Computed values

Calculations on RuPd2NiGe2 (P-4m2) (+1.5% uniaxial deformation along [001]) with HSE06 hybrid DFT (remark: without LO-TO splitting) yield a highest Γ-point phonon frequency of 279 cm^-1.
With PET-MAD-S 1.6+D3(BJ) (machine-learned potential), we obtain for Au2Ga2Se3Te (C2) a lowest zone-center optical phonon frequency (negative if imaginary) of -26.41 cm^-1.
With PET-OMAD-S (machine-learned potential), we obtain for Cd4SSeTe2 (Amm2) a heat of formation of -0.46 eV atom⁻¹.
With r2SCAN meta-GGA, we obtain for SrMgSi (P42/mmc) a density of 2.582 g/cm3, an avg. NN distance rNN of 3.081 Å, an a-axis lattice constant of 5.029 Å, a lattice parameter c of 7.118 Å and an average of the 4 shortest interatomic distances from the Mg site of 3.081 Å.
Calculations on HfTi2O6 (Cm) with TPSSh yield a computed direct gap Eg,dir of 3.470 eV.
Calculations on MnRhPtZn (F-43m) with DFT (PBEsol) yield a stiffness matrix element C12 of 173.5 GPa, a stiffness matrix element C44 of 125.4 GPa, a largest single-site spin moment (m_max) of 3.510 Bohr magnetons, an isotropic Poisson ratio (VRH) of 0.319, an aggregate compressional wave velocity VP of 4.974 km/s and an aggregate shear-wave velocity VS of 2.564 km/s.
With r2SCAN meta-GGA, we obtain for Cd2Mg2S3Se (R3m) a lowest zone-center optical phonon frequency (negative if imaginary) of 36.10 cm^-1, an orientationally averaged electronic relative permittivity εr,∞ of 4.671, a static refractive index n(0) averaged over directions of 2.161 and a birefringence Δn (ne − no) of -0.017.
Calculations on AgAlSiSe4 (I-4) (-1% uniaxial strain along [001]) with r2SCAN meta-GGA (remark: without LO-TO splitting) yield a highest Γ-point phonon frequency of 414 cm^-1.
Calculations on magnesium hexafluorostannate (C2/m) with RPA@r2SCAN yield a heat of formation of -3.10 eV atom⁻¹.
With PET-OMat-S (machine-learned potential), we obtain for Ta2NbHfN4 (Pmm2) a bulk modulus B0 of 307 GPa.
Calculations on Pt3S2Se4 (P-3m1) with r2SCAN+D3(BJ) (remark: without LO-TO splitting) yield a highest Γ-point phonon frequency of 328 cm^-1.
With BEEF-vdW, we obtain for BaPdAu2 (R-3m) a mean density of states in a window of roughly ±0.2 eV centred on EF of 0.570 states/eV per atom, a mean magnitude of the group velocity on the Fermi surface of 5.021 10⁵ m/s, a directionally averaged bare plasma frequency of 4.665 eV, an in-plane Drude plasma frequency of 5.421 eV, a Drude plasma energy ħω_p along the c axis of 2.554 eV and a directionally averaged resistivity–mean free path product of 14.66 10⁻¹⁶ Ω m².